ordered In0.5Al0.5P (space group P-4m2), Sr at the Al position by DFT-HSE06 (remark: not checked against measurements) -> zero phonon line (electron capture at charge 0) 1.92 eV, relaxation energy (electron capture at charge 0) 0.29 eV, mean phonon energy (electron capture at charge 0) 28 meV, classical barrier to nonradiative capture (electron capture at charge 0) 2.31 eV, emission peak if radiative (electron capture at charge 0) 1.63 eV, emission width at 300 K (electron capture at charge 0) 0.30 eV
ordered Ga0.5Al0.5Sb (space group P-4m2), Ge at the Sb position, an ordered alloy, with the pure elements as reservoirs by r2SCAN+rVV10 with HSE06 band edges (remark: not checked against measurements) -> formation energy with Fermi level in mid gap 0.57 eV, most stable charge with Fermi level in mid gap -1 e
Ir(111), with a quarter layer of O in fcc hollows (2×2), surface Ir atom (bonded to 9 Ir, and to I of the adsorbate; 1.2 Å below the adsorbate-free surface's top heavy atom; one of 5 alike) beside reacted TiI4 (split into I3Ti (on Ir and O) and I (on Ir)), coverage 0.98 per nm² by r2SCAN ΔSCF on r2SCAN+rVV10 geometries (remark: its lab check passed, but had no case like this; other products may be lower) -> core-level Ir 4f7/2 binding energy (from the Fermi level, calibrated to one measured line) 60.44 eV, core-level Ir 4f7/2 binding-energy shift (relative to the substrate's own line) -0.37 eV, initial-state part of the Ir 4f7/2 shift (relative to the substrate's own line) -0.44 eV, final-state (screening) part of the Ir 4f7/2 shift (relative to the substrate's own line) 0.07 eV
a-HfO2 with 6.7 surface OH sites per nm², gain peak (mostly the O-H stretch of hydrogen-bonded OH bonded to two Hf; the lower in wavenumber of 2 such) in the infrared difference spectrum (after less before, reacting groups only, field normal to the surface, 20 cm-1 line width) of the step O-H* + MoO2Cl2 → O-MoO2Cl* + HCl, 1.2 nm² cell by r2SCAN+rVV10 (remark: not checked against measurements; one small patch, and a learned potential made the glass; the product may have lower forms) -> infrared intensity gained (per cell, as that of one line of the same height) 81 km/mol
AlClF2 on Al-terminated Ni2Al3(10-11) by detailed balance with unit sticking on optB88-vdW//rev-vdW-DF2 (remark: the same calculation in rev-vdW-DF2 missed its lab check on binding energies) -> log10 of the desorption rate constant in s⁻¹ (200 °C) -10.8, log10 of the desorption rate constant in s⁻¹ (300 °C) -5.9, log10 of the desorption rate constant in s⁻¹ (400 °C) -2.6
α-Al2O3(0001) hydroxylated to 15.3 bridging OH/nm², reaction O-H* + (O)2GaEt* → (O)3Ga* + C2H6 (later ligand exchange; following O-H* + GaEt3 → O-GaEt2* + C2H6 and then O-H* + O-GaEt2* → (O)2GaEt* + C2H6; the grafted Ga is bonded to two O and one OH of the surface), 1.37 nm² cell by HSE06-D3(BJ)//r2SCAN+rVV10 -> calculated gap of the thin slab with its surface states (before the step) 5.50 eV, highest occupied level of the slab (before the step, relative to vacuum) -6.33 eV, lowest unoccupied level of the slab (before the step, relative to vacuum) -0.83 eV, calculated gap of the thin slab with its surface states (at the transition state) 5.71 eV, calculated gap of the thin slab with its surface states (after the step, with any gaseous product gone) 5.86 eV, highest occupied level of the slab (after the step, with any gaseous product gone, relative to vacuum) -6.59 eV
zinc-blende InP (space group F-43m), Mn on In's site, charge -1, spin 5/2, about Td symmetry, nucleus: P with 1 Mn at 2.48 Å and 3 In at 2.54 Å, 2.48 Å from the atom with the most spin, mean of 4 alike by DD-PBE0 on HSE06 geometries (remark: the isotropic part lacks core polarization) -> isotropic ³¹P hyperfine coupling a 8.36 MHz, axial ³¹P hyperfine coupling b (A∥ = a + 2b) 0.53 MHz
C on N's site with added H near the interface of pseudomorphic Al0.25Ga0.75N on GaN(0001), 4.2 Å into the GaN from interface 1, the Ga face, (0001), of GaN against Al0.25Ga0.75N by DFT-r2SCAN (remark: one site in one model; one charge is only metastable; the passivant doesn't stay bonded at the defect; the same calculation in HSE06 missed its lab check) -> transition level above valence band of GaN (+1/0) -0.68 eV